First-principles data

We ran SevenNet-l3i5 (machine-learned potential) on Cu₇Au₂ (P-31m, No. 162) and found that its elastic stiffness coefficient c44 is 32.74 GPa, its Voigt-Reuss-Hill Poisson ratio ν_VRH is 0.407, its polycrystalline longitudinal sound velocity is 4.176 km/s, its polycrystalline shear wave velocity is 1.655 km/s and its Debye temperature derived from elastic moduli is 234.7 K.

When Fe7Pt3PdNi3 (P4mm) is calculated with PET-OMat-S (machine-learned potential), the elastic stiffness coefficient c44 is 124.1 GPa, the Voigt-Reuss-Hill Poisson ratio ν_VRH is 0.265, the polycrystalline longitudinal sound velocity is 5.104 km/s, the polycrystalline shear wave velocity is 2.885 km/s and the Debye temperature derived from elastic moduli is 410.6 K.